DFT results

Within r2SCAN, the (10-10) facet of WZ AlAs (film thickness 3.5 Å) is found to have an avg. NN distance r_NN of 2.384 Å, a slab thickness between the outermost nuclei of 1.656 Å and a shortest interatomic contact of 2.384 Å.

Within PBEsol, the (010) facet of ottemannite S3Sn2 (film thickness 5.7 Å) is found to have an avg. NN distance r_NN of 2.439 Å, a slab thickness between the outermost nuclei of 6.186 Å and a shortest interatomic contact of 2.276 Å.

Within LDA, the (010) surface of WSiGe [Cmmm] (4.0 Å film) is found to have an avg. NN distance r_NN of 2.532 Å, a slab thickness between the outermost nuclei of 2.673 Å and a shortest interatomic contact of 2.370 Å.

Within PBEsol, the (111) surface of vacancy-ordered double perovskite Rb2WCl6 [Fm-3m] (22.7 Å film) is found to have an avg. NN distance r_NN of 2.603 Å, a slab thickness between the outermost nuclei of 19.83 Å and a shortest interatomic contact of 2.360 Å.

Within LDA, the (11-20) facet of C2HfSi [P3m1, trigonal] (film thickness 10.0 Å) is found to have an avg. NN distance r_NN of 1.899 Å, a slab thickness between the outermost nuclei of 8.699 Å and a shortest interatomic contact of 1.777 Å.

Within PBE, the (010) facet of orthorhombic Cu2GeSe3 (film thickness 17.8 Å) is found to have an avg. NN distance r_NN of 2.395 Å, a slab thickness between the outermost nuclei of 16.03 Å and a shortest interatomic contact of 2.360 Å.

The (010) facet of AgCo2NaO4 [C2/m, monoclinic] (film thickness 5.7 Å) was studied in PBEsol, where its avg. NN distance r_NN equals 1.970 Å, its slab thickness between the outermost nuclei equals 5.425 Å and its shortest interatomic contact equals 1.819 Å.

Within PBEsol, a (001) film of CaSi (about 10 Å thick, with Ba for the outermost Ca) is found to have an avg. NN distance r_NN of 2.731 Å, a z_max − z_min of the atomic positions of 8.958 Å and a distance from a substituent to the closest unsubstituted atom of the slab of 3.197 Å.

The (101) surface of BaMn2As2 [I4/mmm] (3.7 Å film) was studied in PBE (remark: not the ground state), where its avg. NN distance r_NN equals 2.549 Å, its slab thickness between the outermost nuclei equals 2.578 Å and its shortest interatomic contact equals 2.375 Å.

Within PBEsol, the (11-20) facet of CdPbTe2 [R-3m, rhombohedral] (film thickness 8.8 Å) is found to have an avg. NN distance r_NN of 2.860 Å, a slab thickness between the outermost nuclei of 7.434 Å and a shortest interatomic contact of 2.786 Å.

Within PBE, the (001) surface of beta-ZnP2 [P21/c] (7.4 Å film) is found to have an avg. NN distance r_NN of 2.212 Å, a slab thickness between the outermost nuclei of 6.393 Å and a shortest interatomic contact of 2.089 Å.

Within LDA, the (10-10) facet of AlCo2Pb2 [P-3m1, trigonal] (film thickness 10.4 Å) is found to have an avg. NN distance r_NN of 2.455 Å, a slab thickness between the outermost nuclei of 9.077 Å and a shortest interatomic contact of 2.291 Å.

Within PBE, the (100) surface of BaCuNiAs2 [I-4m2] (6.3 Å film) is found to have an avg. NN distance r_NN of 2.546 Å, a slab thickness between the outermost nuclei of 4.688 Å and a shortest interatomic contact of 2.292 Å.

Within PBEsol, the (110) facet of chalcopyrite AgInS2 [I-42d, tetragonal] (film thickness 8.2 Å) is found to have an avg. NN distance r_NN of 2.431 Å, a slab thickness between the outermost nuclei of 7.025 Å and a shortest interatomic contact of 2.368 Å.

Within r2SCAN, the (010) facet of As5Ga3In2 [Cm, monoclinic] (film thickness 6.2 Å) is found to have an avg. NN distance r_NN of 2.483 Å, a slab thickness between the outermost nuclei of 4.777 Å and a shortest interatomic contact of 2.421 Å.

The (010) facet of AlGa2Li3O6 [C2/m, monoclinic] (film thickness 4.3 Å) was studied in PBEsol, where its avg. NN distance r_NN equals 1.885 Å, its slab thickness between the outermost nuclei equals 2.792 Å and its shortest interatomic contact equals 1.810 Å.

Within PBEsol, the (001) facet of GeO4Sn [P2_1/c, monoclinic] (film thickness 4.9 Å) is found to have an avg. NN distance r_NN of 1.850 Å, a slab thickness between the outermost nuclei of 4.345 Å and a shortest interatomic contact of 1.775 Å.

The (010) surface of SiO2 [Pna21] (10.6 Å film) was studied in PBEsol, where its avg. NN distance r_NN equals 1.597 Å, its slab thickness between the outermost nuclei equals 9.552 Å and its shortest interatomic contact equals 1.525 Å.

Within PBE, the (001) facet of Ru2SSb2Te [P2_1, monoclinic] (film thickness 12.0 Å) is found to have an avg. NN distance r_NN of 2.466 Å, a slab thickness between the outermost nuclei of 10.99 Å and a shortest interatomic contact of 2.242 Å.

The (001) facet of BeHg2Zn [P2_1, monoclinic] (film thickness 6.3 Å) was studied in PBEsol, where its avg. NN distance r_NN equals 2.396 Å, its slab thickness between the outermost nuclei equals 4.552 Å and its shortest interatomic contact equals 2.365 Å.

Within PBE, a (010) film of AuPtSn8 (ca. 12 Å thick, in the ordered crystal's own setting, outermost Sn sites occupied by Ga) is found to have an avg. NN distance r_NN of 2.740 Å, a z_max − z_min of the atomic positions of 7.890 Å and a distance from a substituent to the closest unsubstituted atom of the slab of 2.610 Å.

The (100) surface of Sr2Ca2Bi2O [Imm2] (4.8 Å film) was studied in PBEsol, where its avg. NN distance r_NN equals 2.675 Å, its slab thickness between the outermost nuclei equals 4.363 Å and its shortest interatomic contact equals 2.193 Å.

Within PBEsol, the (100) facet of MoSi2-type CuHf2 (film thickness 6.3 Å) is found to have an avg. NN distance r_NN of 2.716 Å, a slab thickness between the outermost nuclei of 4.574 Å and a shortest interatomic contact of 2.692 Å.

The (110) surface of galena (PbS) [Fm-3m] (6.4 Å film) was studied in PBE, where its avg. NN distance r_NN equals 2.921 Å, its slab thickness between the outermost nuclei equals 4.010 Å and its shortest interatomic contact equals 2.921 Å.